ZnHfN2 in P3m1
functional: Boltzmann equation in r²SCAN
fractional contribution of intermode tunnelling to κ<sub>ph</sub> at T = 300 K from the phonon Boltzmann equation in r2SCAN: 2.48 %
κ<sub>L</sub> anisotropy (max/min) at 300 K from the r²SCAN phonon BTE: 1.35
κ<sub>lat</sub> along the lowest-conductivity axis (T = 300 K, BTE, r²SCAN): 6.99 W/(m·K)
mean relative phonon linewidth at 300 K (BTE, r2SCAN): 3.32 %
Tr(κ<sub>L</sub>)/3 at 300 K from DFT (r2SCAN) and the Boltzmann transport equation: 8.64 W/(m·K)

Ba<sub>3</sub>Ga<sub>3</sub>TaSi<sub>2</sub>O<sub>14</sub> in P321
functional: Boltzmann equation in r²SCAN
fractional contribution of intermode tunnelling to κ<sub>ph</sub> at T = 300 K from the phonon Boltzmann equation in r2SCAN: 12.81 %
κ<sub>L</sub> anisotropy (max/min) at 300 K from the r²SCAN phonon BTE: 1.46
lowest directional κ<sub>L</sub> at 300 K (r2SCAN): 2.53 W/(m·K)
mean relative phonon linewidth at 300 K (BTE, r2SCAN): 2.45 %
Tr(κ<sub>L</sub>)/3 at 300 K from DFT (r2SCAN) and the Boltzmann transport equation: 2.92 W/(m·K)